compound	symmetry	system	functional	remark	energy of substitution [eV]
lithium niobite (LiNbO2)	-	antimony replacing niobium, 1 in every 8 substituted	r²SCAN	-	6.78
hexagonal Zr5Pb3As	P6_3/mcm	antimony replacing arsenic, 1 in every 4 substituted	TM	doubtful: it includes the strain energy of another functional's geometry	1.38
hexagonal Nb3V2N5	P-6m2	phosphorus replacing nitrogen (next to 3 Nb and 3 V), 1 in every 20 substituted	rMS-RPBEl	doubtful: it includes the strain energy of another functional's geometry	2.47
monoclinic Sr3Au2Rh2Ge4	C2/m	iridium replacing rhodium, 1 in every 6 substituted	TM	doubtful: it includes the strain energy of another functional's geometry	0.30
Cr3Ge	Pm-3n	Ni substituting for Ge, 1 in 8	HSE	doubtful: it includes the strain energy of another functional's geometry	1.25
monoclinic InAu2Sb	Pm	cadmium replacing indium, 1 in every 8 substituted	GGA-PBEsol	-	0.22
thortveitite-type In2Si2O7	-	rhodium replacing silicon, 1 in every 6 substituted	r²SCAN+rVV10	-	8.77
triclinic MnTiVSe4	P1	zirconium replacing titanium, 1 in every 4 substituted	PET-OMat-S (machine-learned potential)	-	-0.41
rock-salt NbC	Fm-3m	Fe substituting for Nb, 1 in 27	GGA-PBEsol	doubtful	3.21
hexagonal Ti4AuZnC2	P-6m2	silicon replacing carbon, 1 in every 8 substituted	GGA-PBEsol	-	3.28
pyrite-type SiN2	-	platinum replacing silicon, 1 in every 8 substituted	vdW-DF2	-	3.73
hexagonal Hf3GaN2	P6_3/mmc	phosphorus replacing nitrogen, 1 in every 16 substituted	r²SCAN	-	2.98
rhombohedral InGaZnO4	R3m	bromine replacing oxygen (next to 3 Ga), 1 in every 28 substituted	BLYP	doubtful: it includes the strain energy of another functional's geometry	5.46
tetragonal BaMgPt2In	I-4m2	cadmium replacing indium, 1 in every 5 substituted	r²SCAN	-	0.45
Ru2B3	P63/mmc	Hf substituting for Ru, 1 in 16	AM05	doubtful: it includes the strain energy of another functional's geometry	1.01
ZrNbCo4	F-43m	W substituting for Zr, 1 in 4	HSE	doubtful: it includes the strain energy of another functional's geometry	0.27
Sn3Ge3Si8	R3m	H substituting for Ge (site 3 of 3), 1 in 9	GAM	doubtful: it includes the strain energy of another functional's geometry	2.31
orthorhombic Ge7C	Pmm2	aluminum replacing germanium (site 1 of 5), 1 in every 56 substituted	r²SCAN+rVV10	doubtful: it includes the strain energy of another functional's geometry	0.20
cubic LaPt4Ag	F-43m	cadmium replacing silver, 1 in every 4 substituted	DFT-LDA	-	-0.70
orthorhombic CaZn2Al2	Cmme	silicon replacing aluminum (5-fold site), 1 in every 12 substituted	r²SCAN	-	-0.39
tetragonal FePt6Cu	P4/mmm	zinc replacing copper, 1 in every 4 substituted	SOGGA	doubtful: it includes the strain energy of another functional's geometry	-0.88
cubic MgHfNiZn	F-43m	indium replacing magnesium, 1 in every 8 substituted	GGA-PBEsol	-	-0.30
Ti2Bi	I4/mmm	Pb substituting for Bi, 1 in 10	GGA-PBEsol	-	0.45
NbWS2Te2	-	selenium replacing sulfur (next to 2 Nb and 1 W) in a sheet, 1 in every 12 substituted	r²SCAN+SOC	doubtful: it includes the strain energy of another functional's geometry	0.50